Calculated properties

| Compound | System | Functional | Remark | Result |
|---|---|---|---|---|
| reaction Ru(hfac)2(CO)2* → Ru(CF3C(O)CC(CF3)O)(hfac)(CO)2* + H* on Ru(0001) precovered with 5.0 H per nm² | 1.59 nm² cell, hfac: hexafluoroacetylacetonate | r2SCAN+rVV10//rev-vdW-DF2 | the same calculation in rev-vdW-DF2 missed its lab check on clean surfaces' barriers; the search may have missed a lower arrangement of the layer; any barrier to entering the layer is left out | transition-state level on the energy profile, with the gas-phase reactant as zero -3.25 eV |
| elementary step CH₃CH(CH₃)OH* → CH₃CH(CH₃)O* + H* on C₆H₆-covered Mo(110) with 1.7 preadsorbed C₆H₆ per nm² | periodic surface cell of 1.75 square nanometres | r2SCAN+rVV10//rev-vdW-DF2 | the same calculation in rev-vdW-DF2 missed its lab check on clean surfaces' barriers; any barrier to entering the layer is left out | transition-state level on the energy profile, with the gas-phase reactant as zero -0.80 eV |
| reaction Rh(Me-amd)(CO)2* → Rh(Me-amd)(CO)* + CO* on Rh(111) precovered with 5.1 C2H5 per nm² | 1.57 nm² cell, Me-amd: N,N'-dimethylacetamidinate | RPBE//rev-vdW-DF2 | any barrier to entering the layer is left out | transition-state level on the energy profile, with the gas-phase reactant as zero 1.81 eV |
| reaction AlH3(N(CH3)3)* → AlH3* + N(CH3)3* on Al/Co-terminated CoAl(110) precovered with 17.6 Co per nm² | periodic surface cell of 0.91 square nanometres | RPBE//rev-vdW-DF2 | the barrier may be far too high, as the path may not begin at the reactant's lowest pose; may include the slab's own magnetism; the path may rise further; only an estimate, as no saddle converged; further bonds break past the saddle | transition-state level on the energy profile, with the gas-phase reactant as zero 1.73 eV |
| H loss from AlH(CH₃)₂* to give Al(CH₃)₂* and H* on the Al-terminated (110) facet of Al₃Ti already carrying 8.6 Br adatoms per nm² | periodic surface cell of 1.4 square nanometres | r2SCAN+rVV10//rev-vdW-DF2 | the same calculation in rev-vdW-DF2 missed its lab check on clean surfaces' barriers; the layer has a lower arrangement that the search missed; the surface itself rearranges; counts from the reactant's rearranged layer; may include a further rebuilding of the surface; a lower path, on which other bonds change too, may exist; any barrier to entering the layer is left out | transition-state level on the energy profile, with the gas-phase reactant as zero -0.53 eV |
| reaction CuI* → Cu* + I* on Al-terminated θ-CuAl2(001) precovered with 6.8 I per nm² | periodic surface cell of 1.46 square nanometres | rev-vdW-DF2 | this method missed its lab check on clean surfaces' barriers; the saddle has no imaginary mode on a rigid slab; the surface itself rearranges; the saddle is mainly another motion than the bond's breaking; a reactant or product has no intact minimum | transition-state level on the energy profile, with the gas-phase reactant as zero -1.96 eV; transition-state energy relative to that on the clean surface, both referenced to the gas phase 0.91 eV |
| I loss from MoI₄* to give MoI₃* and I* on the Si-terminated (110) facet of Mo₃Si already carrying 7.4 Cl adatoms per nm² | periodic surface cell of 1.35 square nanometres | r2SCAN+rVV10//rev-vdW-DF2 | the same calculation in rev-vdW-DF2 missed its lab check on clean surfaces' barriers; the layer rearranges into a higher form than its reference, and a lower one may exist; any barrier to entering the layer is left out | transition-state level on the energy profile, with the gas-phase reactant as zero -0.82 eV |
| Si₂H₆* → SiH₃SiH₂* + H* on Co/Si-terminated CoSi(100) with 3.2 Me-amd per nm² | 1.56 nm² cell, Me-amd: N,N'-dimethylacetamidinate | r2SCAN+rVV10//rev-vdW-DF2 | the same calculation in rev-vdW-DF2 missed its lab check on clean surfaces' barriers; the layer has a lower arrangement that the search missed; the slab's lower magnetic state isn't used | transition-state level on the energy profile, with the gas-phase reactant as zero -1.25 eV |
| the reaction Ni(CH2CHCH2)2* → Ni(CH2CHCH2)(CH2CHCH)* + H* on Si-terminated NiSi2(111) precovered with 15.6 Ni per nm² | 1.15 nm² cell | r2SCAN+rVV10//rev-vdW-DF2 | the same calculation in rev-vdW-DF2 missed its lab check on clean surfaces' barriers; the barrier may be too low, as DFT didn't follow the whole path | transition-state level on the energy profile, with the gas-phase reactant as zero -2.31 eV |
| the reaction AlH3(N(CH3)3)* → AlH3* + N(CH3)3* on Al-terminated RuAl(100) precovered with 2.5 Me-amd per nm² | 1.61 nm² cell, Me-amd: N,N'-dimethylacetamidinate | rev-vdW-DF2 | this method missed its lab check on clean surfaces' barriers; any barrier to entering the layer is left out; only an estimate, as no saddle converged | transition-state level on the energy profile, with the gas-phase reactant as zero -1.16 eV |
| reaction IrCp(CO)2* → Ir(cyclo[CCHCHCHCH])(CO)2* + H* on Ir(111) precovered with 5.0 O per nm² | periodic surface cell of 1.61 square nanometres | rev-vdW-DF2 | this method missed its lab check on clean surfaces' barriers | transition-state level on the energy profile, with the gas-phase reactant as zero -2.27 eV; transition-state energy relative to that on the clean surface, both referenced to the gas phase 0.59 eV |
| AlCl₃(ad) → AlCl₂(ad) + Cl(ad) on Al/Ni-terminated NiAl(110) precovered with CO at 8.5 × 10¹⁴ cm⁻² | periodic surface cell of 0.94 square nanometres | RPBE//rev-vdW-DF2 | the barrier may be too high, as the path starts above the reactants' lowest state; the saddle has no imaginary mode on a rigid slab; any barrier to entering the layer is left out | transition-state level on the energy profile, with the gas-phase reactant as zero 1.85 eV |
| reaction Ti(CH3)2Cp2* → Ti(CH3)2(Cp)* + (Cp)* on Si-terminated C54-TiSi2(111) precovered with 8.8 Cl per nm² | periodic surface cell of 1.82 square nanometres | r2SCAN+rVV10//rev-vdW-DF2 | the same calculation in rev-vdW-DF2 missed its lab check on clean surfaces' barriers; the barrier may be far too high, as the path may not begin at the reactant's lowest pose; the surface itself rearranges; counts from the reactant's rearranged layer; the top may be too high, as its layer is in a higher form than the reactant's; may include a further rebuilding of the surface; a lower path may have been missed; only an estimate, as no saddle converged | transition-state level on the energy profile, with the gas-phase reactant as zero 1.41 eV |
| SiHCl₃* → SiCl₃* + H* step on Si-terminated TaSi₂(101̄2) at a CH₃O precoverage of 7.9 nm⁻² | periodic surface cell of 1.53 square nanometres | r2SCAN+rVV10//rev-vdW-DF2 | the same calculation in rev-vdW-DF2 missed its lab check on clean surfaces' barriers; the layer has a lower arrangement that the search missed; the surface itself rearranges; counts from the reactant's rearranged layer; the search may have missed a lower arrangement of the layer; may include a further rebuilding of the surface; the barrier may be too low, as DFT didn't follow the whole path | transition-state level on the energy profile, with the gas-phase reactant as zero 0.18 eV |
| reaction Ni(iPr-amd)2* → Ni(iPr-amd)* + iPr-amd* on Ni/Si-terminated NiSi(111) precovered with 3.9 CH3 per nm² | 1.54 nm² cell, iPr-amd: N,N'-diisopropylacetamidinate | optB88-vdW//rev-vdW-DF2 | the same calculation in rev-vdW-DF2 missed its lab check on clean surfaces' barriers; the surface itself rearranges; the layer rearranges into a higher form than its reference, and a lower one may exist; a lower path may have been missed; any barrier to entering the layer is left out | transition-state level on the energy profile, with the gas-phase reactant as zero -1.17 eV |
| ScI₃* → ScI₂* + I* on Al-precovered Al/Sc-terminated Al₃Sc(111) (16.4 Al/nm²) | periodic surface cell of 1.16 square nanometres | r2SCAN+rVV10//rev-vdW-DF2 | the same calculation in rev-vdW-DF2 missed its lab check on clean surfaces' barriers; the barrier may be too high, as the path starts above the reactants' lowest state; the saddle has no imaginary mode on a rigid slab; the surface itself rearranges; the saddle is mainly another motion than the bond's breaking | transition-state level on the energy profile, with the gas-phase reactant as zero -2.29 eV; transition-state energy relative to that on the clean surface, both referenced to the gas phase 0.67 eV |
| reaction SiH4* → SiH3* + H* on Si-terminated CoSi2(111) precovered with 2.7 Me-amd per nm² | 1.49 nm² cell, Me-amd: N,N'-dimethylacetamidinate | RPBE//rev-vdW-DF2 | the layer has a lower arrangement that the search missed; counts from the reactant's rearranged layer | transition-state level on the energy profile, with the gas-phase reactant as zero 1.45 eV |
| reaction C6H6* → cyclo[CCHCHCHCHCH]* + H* on Mo/Si-terminated tetragonal MoSi2(110) | - | RPBE//rev-vdW-DF2 | - | transition-state level on the energy profile, with the gas-phase reactant as zero 1.52 eV |